First-principles data

1. 2H-MoS2 (P63/mmc) with Nb on 4.17% of the Mo sites (7.7×10²⁰ cm⁻³), bulk layered crystal, periodic array of neutral dopants, at the undoped r2SCAN+rVV10 lattice, no spin-orbit coupling: TASK on r²SCAN+rVV10 geometries (remark: the same calculation in HSE06 missed its lab check) optical effective mass m*$_{opt}$ (undoped host, rigid bands, same hole concentration) 0.821 m₀, unscreened plasmon energy of the undoped host at matched hole density in the rigid-band approximation (RBA) 1.14 eV
2. Si$_{3}$Ge:P (host space group P-4m2, [P] = 7.5×10²⁰ cm⁻³, 2.08% of Si sites), ordered alloy, periodic array of neutral dopants, site beside 4 Si, at the undoped r2SCAN lattice, site symmetry -42m, no spin-orbit coupling: r2SCAN (remark: the same calculation in HSE06 missed its lab check; another form is close in energy, and other methods may prefer it; the sampled k-points may miss some valleys) Drude effective mass of the pure host with as many conduction electrons on a homogeneous positive background 0.444 m₀, unscreened free-carrier plasma energy of the undoped crystal with as many electrons and a uniform neutralising background 1.53 eV
3. zinc-blende SiC (3C, F-43m) containing 7.6×10²⁰ Te atoms/cm³ in place of 1.56% of the Si atoms, periodic dopants in charge state q = 0, undoped lattice parameters from r2SCAN, w/o SOC: TASK on r²SCAN geometries (remark: the same calculation in HSE06 missed its lab check) Drude effective mass of the dopant-free host with as many conduction electrons, modelled with rigid bands 0.348 m₀, unscreened ħω_p (undoped host, rigid bands, same electron concentration) 2.45 eV
4. zinc-blende SiC (3C, F-43m) containing 7.6×10²⁰ Al atoms/cm³ in place of 1.56% of the Si atoms, periodic dopants in charge state q = 0, undoped lattice parameters from r2SCAN, w/o SOC: HSE06 on r²SCAN geometries (remark: this method missed its lab check) optical effective mass m*$_{opt}$ (undoped host, rigid bands, same hole concentration) 0.665 m₀, unscreened plasmon energy of the undoped host at matched hole density in the rigid-band approximation (RBA) 1.25 eV
5. Bi-doped Si (Fd-3m, 2.3×10²⁰ cm⁻³, 0.463 at.% substitutional Bi), periodic dopants in charge state q = 0, undoped lattice parameters from r2SCAN, w/o SOC: LAK on r²SCAN geometries (remark: the same calculation in HSE06 missed its lab check) Drude effective mass of the dopant-free host with as many conduction electrons, modelled with rigid bands 0.317 m₀, unscreened ħω_p (undoped host, rigid bands, same electron concentration) 0.999 eV
6. Si$_{3}$Ge in the P-4m2 structure with 12.5% Sb occupancy of the Ge sublattice (1.5×10²¹ cm⁻³), long-range-ordered alloy, regularly spaced neutral dopants, constrained to the pristine r2SCAN cell, no SO coupling: TASK on r²SCAN geometries (remark: the same calculation in HSE06 missed its lab check; the sampled k-points may miss some valleys) Drude effective mass of the pure host with as many conduction electrons on a homogeneous positive background 0.450 m₀, unscreened free-carrier plasma energy of the undoped crystal with as many electrons and a uniform neutralising background 2.15 eV
7. Si3Ge (P-4m2) with Sb on 2.08% of the Si sites (7.5×10²⁰ cm⁻³), ordered alloy, periodic array of neutral dopants, site beside 2 Si and 2 Ge, at the undoped r2SCAN lattice, site symmetry mm2, no spin-orbit coupling: TASK on r²SCAN geometries (remark: the same calculation in HSE06 missed its lab check; another form is close in energy, and other methods may prefer it) Drude effective mass of the dopant-free host with as many conduction electrons, modelled with rigid bands 0.433 m₀, unscreened ħω_p (undoped host, rigid bands, same electron concentration) 1.55 eV
8. 4H-SiC (P63mc) with P on 2.08% of the C sites (1.0×10²¹ cm⁻³), periodic array of neutral dopants, site beside 4 Si (hexagonal), at the undoped r2SCAN lattice, site symmetry 3m, no spin-orbit coupling: TASK on r²SCAN geometries (remark: the same calculation in HSE06 missed its lab check; another form is close in energy, and other methods may prefer it) Drude effective mass of the dopant-free host with as many conduction electrons, modelled with rigid bands 0.416 m₀, unscreened ħω_p (undoped host, rigid bands, same electron concentration) 1.83 eV
9. 4H-SiC (space group P6₃mc) in which Sb replaces 2.78% of the Si atoms (1.3×10²¹ cm⁻³), uncharged dopants in a regular array, each on a quasi-cubic site next to 4 carbon atoms, r2SCAN lattice as before doping, 3m symmetry at the dopant, SOC ignored: LAK on r²SCAN geometries (remark: the same calculation in HSE06 missed its lab check; another form is close in energy, and other methods may prefer it) Drude effective mass of the dopant-free host with as many conduction electrons, modelled with rigid bands 0.456 m₀, unscreened ħω_p (undoped host, rigid bands, same electron concentration) 2.02 eV
10. Sb-substituted SiGe (F-43m, 1.56% Sb occupancy on the Si site, 3.7×10²⁰ cm⁻³), long-range-ordered alloy, regularly spaced neutral dopants, constrained to the pristine r2SCAN cell, no SO coupling: TASK on r²SCAN geometries (remark: the same calculation in HSE06 missed its lab check) Drude effective mass of the dopant-free host with as many conduction electrons, modelled with rigid bands 0.323 m₀, unscreened ħω_p (undoped host, rigid bands, same electron concentration) 1.25 eV
11. Nb-substituted 2H-MoSe$_{2}$ (P63/mmc, 2% of Mo replaced, N_Nb = 3.2×10²⁰ cm⁻³), layered bulk, periodic dopants (q = 0), undoped r2SCAN+rVV10 cell, w/o SOC: r²SCAN on r²SCAN+rVV10 geometries (remark: the same calculation in HSE06 missed its lab check) optical effective mass m*$_{opt}$ (undoped host, rigid bands, same hole concentration) 0.960 m₀, unscreened plasmon energy of the undoped host at matched hole density in the rigid-band approximation (RBA) 0.681 eV
12. In-doped Si (Fd-3m, 7.7×10²⁰ cm⁻³, 1.56 at.% substitutional In), periodic dopants in charge state q = 0, undoped lattice parameters from r2SCAN, w/o SOC: r2SCAN (remark: the same calculation in HSE06 missed its lab check) optical effective mass m*$_{opt}$ (undoped host, rigid bands, same hole concentration) 0.365 m₀, unscreened plasmon energy of the undoped host at matched hole density in the rigid-band approximation (RBA) 1.71 eV
13. 4H-SiC (space group P6₃mc) in which P replaces 2.78% of the Si atoms (1.3×10²¹ cm⁻³), uncharged dopants in a regular array, each on a quasi-cubic site next to 4 carbon atoms, r2SCAN lattice as before doping, 3m symmetry at the dopant, SOC ignored: r2SCAN (remark: the same calculation in HSE06 missed its lab check; another form is close in energy, and other methods may prefer it) Drude effective mass of the dopant-free host with as many conduction electrons, modelled with rigid bands 0.443 m₀, unscreened ħω_p (undoped host, rigid bands, same electron concentration) 2.04 eV
14. c-Si (Fd-3m) containing 1.5×10²¹ Sb atoms per cm³ on lattice sites (3.12 at.%), periodic dopants in charge state q = 0, undoped lattice parameters from r2SCAN, w/o SOC: LAK on r²SCAN geometries (remark: the same calculation in HSE06 missed its lab check) Drude effective mass of the dopant-free host with as many conduction electrons, modelled with rigid bands 0.388 m₀, unscreened ħω_p (undoped host, rigid bands, same electron concentration) 2.35 eV
15. Si3Ge (P-4m2) with Ga on 4.17% of the Si sites (1.5×10²¹ cm⁻³), ordered alloy, periodic array of neutral dopants, site beside 2 Si and 2 Ge, at the undoped r2SCAN lattice, site symmetry mm2, no spin-orbit coupling: r2SCAN (remark: the same calculation in HSE06 missed its lab check; another form is close in energy, and other methods may prefer it) optical effective mass m*$_{opt}$ (undoped host, rigid bands, same hole concentration) 0.373 m₀, unscreened plasmon energy of the undoped host at matched hole density in the rigid-band approximation (RBA) 2.36 eV
16. Si3Ge (P-4m2) with Bi on 4.17% of the Si sites (1.5×10²¹ cm⁻³), ordered alloy, periodic array of neutral dopants, site beside 2 Si and 2 Ge, at the undoped r2SCAN lattice, site symmetry mm2, no spin-orbit coupling: TASK on r²SCAN geometries (remark: the same calculation in HSE06 missed its lab check; another form is close in energy, and other methods may prefer it; the sampled k-points may miss some valleys) Drude effective mass of the pure host with as many conduction electrons on a homogeneous positive background 0.450 m₀, unscreened free-carrier plasma energy of the undoped crystal with as many electrons and a uniform neutralising background 2.15 eV
17. 4H-SiC (P63mc) at a substitutional Ga doping level of 7.6×10²⁰/cm³ (1.56% of Si lattice sites), periodic supercell, dopant charge state q = 0, h site next to 4 C, undoped r2SCAN cell parameters, site point group 3m, SOC not included: LAK on r²SCAN geometries (remark: the same calculation in HSE06 missed its lab check; another form is close in energy, and other methods may prefer it) optical effective mass m*$_{opt}$ (undoped host, rigid bands, same hole concentration) 1.09 m₀, unscreened plasmon energy of the undoped host at matched hole density in the rigid-band approximation (RBA) 0.978 eV
18. heavily gallium-doped 3C-SiC (F-43m, doping concentration 1.8×10²¹ cm⁻³, 3.7% Si-site substitution), periodic dopants in charge state q = 0, undoped lattice parameters from r2SCAN, w/o SOC: HSE06 on r²SCAN geometries (remark: this method missed its lab check) optical effective mass m*$_{opt}$ (undoped host, rigid bands, same hole concentration) 0.690 m₀, unscreened plasmon energy of the undoped host at matched hole density in the rigid-band approximation (RBA) 1.89 eV
19. 2H-MoS$_{2}$ (space group P63/mmc) doped with 2.3×10²¹ cm⁻³ rhenium occupying 12.5% of the molybdenum sites, layered bulk, periodic dopants (q = 0), undoped r2SCAN+rVV10 cell, w/o SOC: r²SCAN on r²SCAN+rVV10 geometries (remark: the same calculation in HSE06 missed its lab check; the sampled k-points may miss some valleys) Drude effective mass of the pure host with as many conduction electrons on a homogeneous positive background 0.798 m₀, unscreened free-carrier plasma energy of the undoped crystal with as many electrons and a uniform neutralising background 2.00 eV
20. In-substituted SiGe (F-43m, 0.926% In occupancy on the Ge site, 2.2×10²⁰ cm⁻³), long-range-ordered alloy, regularly spaced neutral dopants, constrained to the pristine r2SCAN cell, no SO coupling: LAK on r²SCAN geometries (remark: the same calculation in HSE06 missed its lab check) optical effective mass m*$_{opt}$ (undoped host, rigid bands, same hole concentration) 0.304 m₀, unscreened plasmon energy of the undoped host at matched hole density in the rigid-band approximation (RBA) 0.991 eV
21. P-substituted SiGe (F-43m, 3.7% P occupancy on the Si site, 8.7×10²⁰ cm⁻³), long-range-ordered alloy, regularly spaced neutral dopants, constrained to the pristine r2SCAN cell, no SO coupling: TASK on r²SCAN geometries (remark: the same calculation in HSE06 missed its lab check) Drude effective mass of the dopant-free host with as many conduction electrons, modelled with rigid bands 0.362 m₀, unscreened ħω_p (undoped host, rigid bands, same electron concentration) 1.82 eV
22. P-4m2 Si$_{3}$Ge with 7.5×10²⁰ As atoms/cm³ occupying 2.08% of the Si positions, ordered alloy, periodic array of neutral dopants, site beside 2 Si and 2 Ge, at the undoped r2SCAN lattice, site symmetry mm2, no spin-orbit coupling: r2SCAN (remark: the same calculation in HSE06 missed its lab check; another form is close in energy, and other methods may prefer it; the sampled k-points may miss some valleys) Drude effective mass of the pure host with as many conduction electrons on a homogeneous positive background 0.444 m₀, unscreened free-carrier plasma energy of the undoped crystal with as many electrons and a uniform neutralising background 1.53 eV
23. heavily gallium-doped 3C-SiC (F-43m, doping concentration 1.5×10²¹ cm⁻³, 3.12% Si-site substitution), periodic dopants in charge state q = 0, undoped lattice parameters from r2SCAN, w/o SOC: r2SCAN (remark: the same calculation in HSE06 missed its lab check) optical effective mass m*$_{opt}$ (undoped host, rigid bands, same hole concentration) 0.711 m₀, unscreened plasmon energy of the undoped host at matched hole density in the rigid-band approximation (RBA) 1.71 eV
24. P-4m2 Si$_{3}$Ge with 7.5×10²⁰ Bi atoms/cm³ occupying 2.08% of the Si positions, ordered alloy, periodic array of neutral dopants, site beside 2 Si and 2 Ge, at the undoped r2SCAN lattice, site symmetry mm2, no spin-orbit coupling: r2SCAN (remark: the same calculation in HSE06 missed its lab check; another form is close in energy, and other methods may prefer it; the sampled k-points may miss some valleys) Drude effective mass of the pure host with as many conduction electrons on a homogeneous positive background 0.444 m₀, unscreened free-carrier plasma energy of the undoped crystal with as many electrons and a uniform neutralising background 1.53 eV
25. Nb-substituted 2H-WS$_{2}$ (P63/mmc, 2% of W replaced, N_Nb = 3.7×10²⁰ cm⁻³), layered bulk, periodic dopants (q = 0), undoped r2SCAN+rVV10 cell, w/o SOC: r²SCAN on r²SCAN+rVV10 geometries (remark: the same calculation in HSE06 missed its lab check) optical effective mass m*$_{opt}$ (undoped host, rigid bands, same hole concentration) 0.712 m₀, unscreened plasmon energy of the undoped host at matched hole density in the rigid-band approximation (RBA) 0.844 eV
26. 2H-MoSe$_{2}$ (space group P63/mmc) doped with 2.0×10²¹ cm⁻³ phosphorus occupying 6.25% of the selenium sites, layered bulk, periodic dopants (q = 0), undoped r2SCAN+rVV10 cell, w/o SOC: LAK on r²SCAN+rVV10 geometries (remark: the same calculation in HSE06 missed its lab check) optical effective mass m*$_{opt}$ (undoped host, rigid bands, same hole concentration) 1.05 m₀, unscreened plasmon energy of the undoped host at matched hole density in the rigid-band approximation (RBA) 1.63 eV
27. zinc-blende SiC (3C, F-43m) containing 7.6×10²⁰ As atoms/cm³ in place of 1.56% of the C atoms, periodic dopants in charge state q = 0, undoped lattice parameters from r2SCAN, w/o SOC: HSE06 on r²SCAN geometries (remark: this method missed its lab check) Drude effective mass of the dopant-free host with as many conduction electrons, modelled with rigid bands 0.335 m₀, unscreened ħω_p (undoped host, rigid bands, same electron concentration) 1.76 eV
28. 2H-WSe2 (P63/mmc) with As on 1.56% of the Se sites (5.0×10²⁰ cm⁻³), bulk layered crystal, periodic array of neutral dopants, at the undoped r2SCAN+rVV10 lattice, no spin-orbit coupling: LAK on r²SCAN+rVV10 geometries (remark: the same calculation in HSE06 missed its lab check; the sampled k-points may miss some valleys) optical mass of the pristine host at the same hole density with compensating jellium 0.838 m₀, unscreened plasma frequency ħω_p (undoped host, same hole density, compensating jellium) 0.910 eV
29. B-substituted SiGe (F-43m, 3.12% B occupancy on the Ge site, 7.3×10²⁰ cm⁻³), long-range-ordered alloy, regularly spaced neutral dopants, constrained to the pristine r2SCAN cell, no SO coupling: HSE06 on r²SCAN geometries (remark: this method missed its lab check) optical effective mass m*$_{opt}$ (undoped host, rigid bands, same hole concentration) 0.323 m₀, unscreened plasmon energy of the undoped host at matched hole density in the rigid-band approximation (RBA) 1.77 eV
30. Si$_{3}$Ge:P (host space group P-4m2, [P] = 2.5×10²⁰ cm⁻³, 0.694% of Si sites), ordered alloy, periodic array of neutral dopants, site beside 4 Si, at the undoped r2SCAN lattice, site symmetry -42m, no spin-orbit coupling: r2SCAN (remark: the same calculation in HSE06 missed its lab check; another form is close in energy, and other methods may prefer it) Drude effective mass of the dopant-free host with as many conduction electrons, modelled with rigid bands 0.435 m₀, unscreened ħω_p (undoped host, rigid bands, same electron concentration) 0.892 eV
31. Ta-substituted 2H-WS$_{2}$ (P63/mmc, 4.17% of W replaced, N_Ta = 7.7×10²⁰ cm⁻³), layered bulk, periodic dopants (q = 0), undoped r2SCAN+rVV10 cell, w/o SOC: LAK on r²SCAN+rVV10 geometries (remark: the same calculation in HSE06 missed its lab check) optical effective mass m*$_{opt}$ (undoped host, rigid bands, same hole concentration) 0.776 m₀, unscreened plasmon energy of the undoped host at matched hole density in the rigid-band approximation (RBA) 1.17 eV
32. heavily nitrogen-doped 3C-SiC (F-43m, doping concentration 1.8×10²¹ cm⁻³, 3.7% C-site substitution), periodic dopants in charge state q = 0, undoped lattice parameters from r2SCAN, w/o SOC: r2SCAN (remark: the same calculation in HSE06 missed its lab check) Drude effective mass of the dopant-free host with as many conduction electrons, modelled with rigid bands 0.381 m₀, unscreened ħω_p (undoped host, rigid bands, same electron concentration) 2.55 eV